Computed values

## tetragonal Pb2 Pd1 in I4/mcm, tetragonal, Cu_Pd, 1 of 8 replaced
r²SCAN results
remark: doubtful: it includes the strain energy of another functional's geometry
energy of substitution: 0.9 eV

## cubic Cu1 Y1 in Pm-3m, cubic
GGA-PBE results
electronic DOS in a window of about ±0.2 eV centered on the Fermi energy: 0.601 states/eV per atom
Fermi-surface average of v_F: 5.690 10⁵ m/s

## monoclinic ordered In0.75Ga0.25P in Cm, monoclinic, (010) facet, 6.1-Å-thick slab
r²SCAN results
EA: 4.6 eV

## cubic Pt1 Si1 Sr1 in P213, cubic, (001) facet, 6.5-Å-thick slab
WC results
remark: doubtful: it includes the strain energy of another functional's geometry
surface energy σ: 1.4 J m⁻²

## tetragonal aluminum orthoniobate in I-4m2, tetragonal, O_i⁰, 30-atom supercell, referenced to the pure elements
MACE-MPA-0 (machine-learned potential) results
E_f: 1.6 eV

## orthorhombic Al1 In2 N5 Sc2 in Imm2, orthorhombic
GGA-PBEsol results
calculated widest DOS gap near the Fermi level E_F: 1.435 eV
calculated gap between the highest occupied and lowest unoccupied levels: 1.435 eV

## triclinic Br5 Cs4 Hf1 I7 Zr1 in P1, triclinic
r²SCAN results
remark: doubtful
effective mass of electrons: 1.38 mₑ

## rhombohedral C1 N1 Nb1 Zr1 in R3m, rhombohedral, (11-20) facet, 9.6-Å-thick slab
GGA-PBE results
remark: doubtful: it includes the strain energy of another functional's geometry
surface energy σ: 2.7 J m⁻²